DFT results

## bare Ru(0001), reaction HfCp(NMe2)3 → C11H22HfN3* + H* (by C-H scission; HfCp(NMe2)3 = (cyclopentadienyl)tris(dimethylamido)hafnium) at a full inhibitor layer of C6H6 (bound by C6H6 → C6H6*; 2.5 per nm²), less one molecule per cell,, 1.57 nm² cell
optB88-vdW//r²SCAN+rVV10 results
remark: not checked against measurements; an unconfirmed saddle; the inhibitors move aside, over an unknown barrier
ETS relative to the separated reactants: -0.66 eV
activation energy from the adsorbed state: 0.76 eV
TS energy on the inhibited surface relative to that on the uninhibited surface, each at its best site: 1.51 eV

## MoCl₃ surface species on tetragonal MoSi₂(110) with Mo and Si in the outermost layer
rev-vdW-DF2 results
remark: this method missed its lab check
E_ads (negative if bound): -4.80 eV
ΔEf (vs. Mo(s), HCl(g), H₂(g)): -3.71 eV

## O-site N in amorphous In-Zn mixed oxide ([In]:[Zn] = 2:1), at an O site with original Zn–O bonds of 2.07 and 2.10 Å and In–O bonds of 2.17 and 2.32 Å, EF at the CBM, referenced to ½N₂ and ½O₂
HISS results
remark: a learned potential made the glass; not checked against measurements, and a related check on crystals missed; a single hole may be bound too weakly; one site in one model
formation energy in charge state 0: 4.87 eV

## isolated neutral Sc–Lu atom pair, collision: head-on, energy: CM frame, electronic state: lowest found
scalar-relativistic r²SCAN results
remark: not checked against measurements
internuclear separation at closest approach for E = 1000 eV: 0.606 Å
internuclear separation at closest approach for E = 3000 eV: 0.4342 Å

## 3C-SiC [F-43m], Zn atom occupying a C lattice site, q = +1, S = 3/2, without phonon–carrier scattering, n_def = 1×10²⁰ cm⁻³
HSE06 (partly with r²SCAN force constants) + T-matrix and Boltzmann transport results
remark: the same calculation in r2SCAN missed its lab check on dopants that give free carriers; the defect's scattering is probably a little low; leaves out scattering by the defect's spin or reorientation; from a small supercell, whose images affect the defect strongly
average inverse relaxation time for phonon-defect scattering at 2 THz: 0.69 ns⁻¹
average inverse relaxation time for phonon-defect scattering at 3 THz: 11 ns⁻¹
average inverse relaxation time for phonon-defect scattering at 4 THz: 620 ns⁻¹
average inverse relaxation time for phonon-defect scattering at 6 THz: 53 ns⁻¹
average inverse relaxation time for phonon-defect scattering at 8 THz: 120 ns⁻¹
average inverse relaxation time for phonon-defect scattering at 12 THz: 130 ns⁻¹

## a-Si₃N₄ with mixed NH₂/NH termination (restructured, HCl uptake of 6.9 molecules nm⁻²), A = 1.16 nm² per surface cell
r²SCAN+rVV10 results
remark: a rebuilt layer, which a real surface needn't reach; one patch of a glass that a learned potential made
mean net Bader charge before modification, lifted surface N atoms bonded to 1 added H atoms: -2.40 e
mean Bader charge of lifted surface N bonded to 1 H from the added atoms, after modification: -2.03 e
average pre-modification N–Si bond distance over the unbroken backbonds of lifted surface N coordinated to 1 added H: 1.721 Å
final mean length of the N–Si back bonds that survive modification, for surface N lifted and bonded to 1 added H: 1.694 Å

## bilayer heterojunction with a HfS₂ top layer and a polar CuInP₂S₆ bottom layer, √3×√3 on 1×1 cells, rotated by 30°, the polar layer strained to fit, as the polar layer's dipole switches from away from HfS2 to toward it
rev-vdW-DF2 results
remark: not checked against measurements
(E_final − E_initial)/A: -1.62 meV Å⁻²
Δ[φ(vacuum above) − φ(vacuum below)]: 0.906 V
valence-band offset shift Δ[Ev(HfS₂) − Ev(polar layer)]: -0.444 eV
change in conduction band alignment (CBM of HfS₂ referenced to the polar layer's CBM): -0.511 eV
change in the site-averaged electrostatic potential difference (HfS₂ minus polar layer): 0.491 V

## gaseous Au(N2)⁻, singlet, anion of: (dinitrogen)gold
ωB97X-D3(BJ) results
Au–N distance (center to ligand): 4.132 Å

## Co incorporated on the Si sublattice where Si-terminated CoSi₂(111) meets Ru(0001) in a coincidence lattice, substituting on the most open Si site, one antisite atom per 0.86 nm², matched at 7:13 surface cells, rotated by 5.2°, Ru strained by 2% and 2%
r2SCAN results
remark: not checked against measurements; an idealized interface, with no sites tried inside the Ru; the antisite atom relaxes over 1 Å off that site
segregation energy E_seg (zero: solute substituting in bulk CoSi₂, negative: bound): 0.43 eV

## an isolated pair of neutral C and Sb atoms, lowest electronic state found, positive if the Sb end is positive
scalar-relativistic r²SCAN results
remark: the basis may hold a barely bound electron too tightly
dipole at 0.15 Å internuclear separation: -1.29 D

## gaseous Si(NH2)3, name: triamidosilicon
binary-encounter-Bethe (BEB) theory on Hartree-Fock orbitals with an ωB97M-V threshold results
remark: not checked against measurements
50 eV total electron ionisation (EI) cross-section: 10.4 Å²
70 eV total electron ionisation (EI) cross-section: 11.0 Å²
100 eV total electron ionisation (EI) cross-section: 10.6 Å²
200 eV total electron ionisation (EI) cross-section: 8.45 Å²
500 eV total electron ionisation (EI) cross-section: 4.95 Å²
1000 eV total electron ionisation (EI) cross-section: 3.00 Å²

## the reaction Mo(CH2CHCH2)4(g) + 6 N2H4(g) → Mo(s) + 12 HCN(g) + 16 H2(g)
RPBE//rev-vdW-DF2 results
remark: this method missed its lab check, putting depositions too far uphill
reaction energy without zero-point or thermal corrections: 10.82 eV
ΔG at 200 °C with each gas at 1 bar: -7.51 eV
ΔG at 300 °C with each gas at 1 bar: -10.46 eV
ΔG at 400 °C with each gas at 1 bar: -13.45 eV